Formula & Method & Remark & Result \\
\hline
SiCl3N(C(CH3)(NCH3))(CH3)* → SiCl2N(C(CH3)(NCH3))(CH3)* + Cl* on the Si-terminated IrSi(011) surface (b < a < c) & harmonic transition-state theory on rev-vdW-DF2 & this method missed its lab check on barriers; a lower, chelated state may have been missed; DFT didn't follow the whole path & log10(kf/s⁻¹) at 200 °C 8.3; log10(kf/s⁻¹) at 300 °C 9.1; log10(kf/s⁻¹) at 400 °C 9.6 \\
reaction C2H2* → 2 CH* on Mo/Si-terminated tetragonal MoSi2(110) & harmonic transition-state theory on rev-vdW-DF2 & this method missed its lab check on barriers & log10(kf/s⁻¹) at 200 °C -3.4; log10(kf/s⁻¹) at 300 °C -0.4; log10(kf/s⁻¹) at 400 °C 1.6; log10 of the backward rate constant in site⁻¹ s⁻¹ at 300 °C and unit coverages -8.0; log10 of the reactive sticking coefficient at 300 °C 0.0 \\